DFT results

Compound  Space group  Functional  Remark  E_f [eV per atom]  measured
MnSi  Pm-3m  DFT (PBEsol)  -  -0.47  MnSi (P213): formation enthalpy = -60.2 kJ/mol, or -0.312 eV/atom
Nb3TiCN2  Imm2  r2SCAN+SOC  -  -1.06  -
LaAlIn2O6  R-3  r2SCAN+D3(BJ)-ATM  -  -2.59  -
trigonal CaIn2Si2  P-3m1, #164  SCAN  -  -0.18  -
monoclinic ZrTiZnN  P2/m, #10  optPBE-vdW  -  -1.02  -
orthorhombic YCo2Ni2Sn  Cmmm, #65  DFT (PBEsol)  -  -0.25  -
hexagonal Re3N  P-6m2, #187  rVV10  doubtful: it includes the strain energy of another functional's geometry  0.00  -
orthorhombic ordered Al0.25Sc0.25In0.5N  Cmmm, #65  MACE-MPA-0 (machine-learned potential)  -  -0.55  -
wurtzite HgTe  P63mc  SCAN+rVV10  -  -0.13  HgTe (cubic, F-43m): formation enthalpy = -32.2 kJ/mol (298 K)
orthorhombic SrCa2Zn2  Cmmm, #65  MACE-MPA-0 (machine-learned potential)  -  -0.20  -
MgCdZnO3  P63mc  DFT (PBEsol)  -  -1.67  -
orthorhombic NbTa2Mo3  Cmm2, #35  DFT (r2SCAN)  -  -0.04  -
tetragonal Ge3Si2C  I-4m2, #119  DFT (r2SCAN)  -  0.38  -
monoclinic MgCu2GeTe3Se  Cm, #8  SCAN  doubtful: it includes the strain energy of another functional's geometry  -0.35  -
tetragonal Ta2WSi2  P4/mbm, #127  DFT (LDA)  -  -0.46  -
CrAu5  Pmmm  hybrid DFT (HSE06)  -  -0.09  -